DFT results

Q: What does r2SCAN+rVV10 give for Cu2Cs2GeBr6 in C2/m, #12?
A: The electron mass (along b) is 0.23 m_e, the electron mass (along c) is 0.23 m_e and the electron mass (normal to the bc plane) is 0.27 m_e.

Task: estimate the r2SCAN+rVV10 result for PtGeF6 in C2/m, #12.
Answer: electron mass (along b) 1.4 m_e and electron mass (at 2° from c) 6.1 m_e